Within r²SCAN+rVV10, Cs$_2$Be$_{17}$NiHf$_{18}$SnTe$_{17}$ (space group C2) is found to have a formation enthalpy of -0.64 eV atom⁻¹.